Calculated properties

SnAu4Sc (F-43m); HSE12; near-Fermi-level density of states (DOS, window half-width ≈ 0.2 eV) 0.381 states/eV per atom
CdZn4Se2Te3 (C2/m), at 1.5 GPa; r2SCAN; near-Fermi-level density of states (DOS, window half-width ≈ 0.2 eV) 0.224 states/eV per atom
Sn2NiAgCu (P3m1); PBEsol; near-Fermi-level density of states (DOS, window half-width ≈ 0.2 eV) 0.329 states/eV per atom
Al4CoRu3 (I4/mmm), (110) plane strained biaxially by +1.5%, remaining dimensions unchanged; LDA; near-Fermi-level density of states (DOS, window half-width ≈ 0.2 eV) 0.675 states/eV per atom; E_strain 8.929 meV per atom; average of the two in-plane principal stresses (tension taken as positive) 7.020 GPa